Computed values

polar orthorhombic (Pca21) HfO2 with Y on 6.25% of the cation sites and compensating vacancies on 1.56% of the O sites (clamped to the polar phase's (001) plane at 0% biaxial strain, in its own lowest orientation, one quasi-random Hf30Y2O63 cell) was studied in r²SCAN+rVV10 (remark: not checked against measurements), where its film energy relative to the polar orthorhombic phase (Pca2_1) film equals 0.0 meV per formula unit.
Within DFT (LDA), O-deficient, La-doped monoclinic ZrO2 (P21/c), 6.25% of cation sites holding La and 1.56% of O sites empty for charge neutrality (clamped to the polar phase's (001) plane at 0% biaxial strain, in its own lowest orientation, one quasi-random Zr30La2O63 cell) (remark: not checked against measurements) is found to have a film energy relative to the polar orthorhombic phase (Pca2_1) film of -10.5 meV per formula unit.
Within r²SCAN+rVV10, O-deficient, Lu-doped monoclinic ZrO2 (P21/c), 6.25% of cation sites holding Lu and 1.56% of O sites empty for charge neutrality (clamped to the polar phase's (001) plane at -2% biaxial strain, in its own lowest orientation, one quasi-random Zr30Lu2O63 cell) (remark: not checked against measurements) is found to have a film energy relative to the polar orthorhombic phase (Pca2_1) film of -19.2 meV per formula unit.
polar Pca2₁ ZrO2 containing Ba on 6.25% of cation sites together with compensating O-site vacancies on 3.12% of O sites (clamped to the polar phase's (001) plane at 0% biaxial strain, in its own lowest orientation, one quasi-random Zr30Ba2O62 cell) was studied in HSE06 on r²SCAN+rVV10 geometries (remark: not checked against measurements), where its film energy relative to the polar orthorhombic phase (Pca2_1) film equals 0.0 meV per formula unit.
Within DFT (PBEsol), tetragonal P42/nmc Hf0.5Zr0.5O2 with Sr substituting 3.12% of the cation sites and charge-compensating vacancies on 1.56% of the O sites (clamped to the polar phase's (111) plane at 0% biaxial strain, in its own lowest orientation, one quasi-random Zr16Hf15SrO63 cell) (remark: the same calculation in r2SCAN+rVV10 missed its lab check) is found to have a film energy relative to the polar orthorhombic phase (Pca2_1) film of 36.2 meV per formula unit.
antipolar orthorhombic (Pbca) HfO2 with Lu on 6.25% of the cation sites and compensating vacancies on 1.56% of the O sites (clamped to the polar phase's (111) plane at -2% biaxial strain, in its own lowest orientation, one quasi-random Hf30Lu2O63 cell) was studied in DFT (r2SCAN) (remark: not checked against measurements), where its film energy relative to the polar orthorhombic phase (Pca2_1) film equals -13.9 meV per formula unit.
Within HSE06 on r²SCAN+rVV10 geometries, O-deficient, Al-doped monoclinic HfO2 (P21/c), 12.5% of cation sites holding Al and 3.12% of O sites empty for charge neutrality (clamped to the polar phase's (111) plane at -2% biaxial strain, in its own lowest orientation, one quasi-random Hf28Al4O62 cell) (remark: not checked against measurements; a more distorted form of the stress-free polar phase is lower) is found to have a film energy relative to the polar orthorhombic phase (Pca2_1) film of -85.1 meV per formula unit.
gallium-doped ZrO2, antipolar orthorhombic phase (Pbca), 12.5% of cation sites doped, 3.12% of oxygen sites vacant as compensation (clamped to the polar phase's (111) plane at +2% biaxial strain, in its own lowest orientation, one quasi-random Zr28Ga4O62 cell) was studied in HSE06 on r²SCAN+rVV10 geometries (remark: not checked against measurements; the polar phase is strongly distorted), where its film energy relative to the polar orthorhombic phase (Pca2_1) film equals 58.3 meV per formula unit.
polar Pca2₁ ZrO2 containing Nd on 6.25% of cation sites together with compensating O-site vacancies on 1.56% of O sites (clamped to the polar phase's (001) plane at 0% biaxial strain, in its own lowest orientation, one quasi-random Zr30Nd2O63 cell) was studied in HSE06 on r²SCAN+rVV10 geometries (remark: not checked against measurements), where its film energy relative to the polar orthorhombic phase (Pca2_1) film equals 0.0 meV per formula unit.
Within r²SCAN+rVV10, antipolar orthorhombic (Pbca) ZrO2 with uncompensated vacancies on 3.12% of the O sites (clamped to the polar phase's (111) plane at -2% biaxial strain, in its own lowest orientation, Zr32O62 cell) (remark: not checked against measurements) is found to have a film energy relative to the polar orthorhombic phase (Pca2_1) film of -24.0 meV per formula unit.
Within DFT (PBEsol), the nonpolar orthorhombic Pbcn polymorph of HfO2 (clamped to the polar phase's (101) plane at +3% biaxial strain, in its own lowest orientation) (remark: not checked against measurements) is found to have a film energy relative to the polar orthorhombic phase (Pca2_1) film of 1.5 meV per formula unit.
tetragonal P42/nmc Hf0.5Zr0.5O2 with Gd substituting 12.5% of the cation sites and charge-compensating vacancies on 3.12% of the O sites (clamped to the polar phase's (001) plane at 0% biaxial strain, in its own lowest orientation, one quasi-random Hf14Zr14Gd4O62 cell) was studied in HSE06 on r²SCAN+rVV10 geometries (remark: the same calculation in r2SCAN+rVV10 missed its lab check; the tetragonal cell is distorted, and is tetragonal only on average), where its film energy relative to the polar orthorhombic phase (Pca2_1) film equals -2.4 meV per formula unit.
Within DFT (r2SCAN), polar orthorhombic (Pca21) Hf0.5Zr0.5O2 with Mg on 3.12% of the cation sites and compensating vacancies on 1.56% of the O sites (clamped to the polar phase's (001) plane at +1% biaxial strain, in its own lowest orientation, one quasi-random Zr16Hf15MgO63 cell) (remark: not checked against measurements) is found to have a film energy relative to the polar orthorhombic phase (Pca2_1) film of -5.5 meV per formula unit.
Within r²SCAN+rVV10, polar orthorhombic (Pca21) HfO2 with uncompensated vacancies on 3.12% of the O sites (clamped to the polar phase's (111) plane at 0% biaxial strain, in its own lowest orientation, Hf32O62 cell) (remark: not checked against measurements) is found to have a film energy relative to the polar orthorhombic phase (Pca2_1) film of 0.0 meV per formula unit.
strontium-doped ZrO2, antipolar orthorhombic phase (Pbca), 6.25% of cation sites doped, 3.12% of oxygen sites vacant as compensation (clamped to the polar phase's (001) plane at +2% biaxial strain, in its own lowest orientation, one quasi-random Zr30Sr2O62 cell) was studied in DFT (PBEsol) (remark: not checked against measurements), where its film energy relative to the polar orthorhombic phase (Pca2_1) film equals -25.7 meV per formula unit.
Within HSE06 on r²SCAN+rVV10 geometries, erbium-doped ZrO2, antipolar orthorhombic phase (Pbca), 6.25% of cation sites doped, 1.56% of oxygen sites vacant as compensation (clamped to the polar phase's (111) plane at -2% biaxial strain, in its own lowest orientation, one quasi-random Zr30Er2O63 cell) (remark: not checked against measurements) is found to have a film energy relative to the polar orthorhombic phase (Pca2_1) film of -4.1 meV per formula unit.